- step N2H4* → NH2NH* + H* on p-cymene-precovered Ru(10-15) (0.6 p-cymene/nm²), 1.69 nm² cell, cymene: p-cymene: harmonic transition-state theory on RPBE//rev-vdW-DF2 (remark: the search may have missed a lower arrangement of the layer; any barrier to entering the layer is left out) log10 of the probability of reaction per impinging gas molecule at 300 °C, provided the layer does not block it -0.8
- dissociation of adsorbed HCHO into adsorbed CH2 and O on Br-precovered Mo(110) (6.2 Br atoms per nm²), 1.12 nm² cell: harmonic transition-state theory on RPBE//rev-vdW-DF2 (remark: any barrier to entering the layer is left out) log10 of the probability of reaction per impinging gas molecule at 300 °C, provided the layer does not block it -1.0
- H abstraction from the hfac ligand, Ir(hfac)(CO)2* → Ir(CF3C(O)CC(CF3)O)(CO)2* + H*, on CH3-covered Ir(111) (6.2 nm⁻²), 1.61 nm² cell, hfac: hexafluoroacetylacetonate: harmonic transition-state theory on RPBE//rev-vdW-DF2 (remark: the barrier may be too high, as the path starts above the reactants' lowest state; may be too fast, as any rise to the separated fragments isn't counted) log10 of the probability of reaction per impinging gas molecule at 300 °C, provided the layer does not block it -50.1
- the reaction Si2H6* → SiH3SiH2* + H* on Rh(211) precovered with 1.7 hfac per nm², 1.78 nm² cell, hfac: hexafluoroacetylacetonate: harmonic transition-state theory on optB88-vdW//rev-vdW-DF2 (remark: the same calculation in rev-vdW-DF2 missed its lab check on clean surfaces' barriers; the layer has a lower arrangement that the search missed; the search may have missed a lower arrangement of the layer; the saddle is mainly another motion than the bond's breaking) log10 of the probability of reaction per impinging gas molecule at 300 °C, provided the layer does not block it -2.0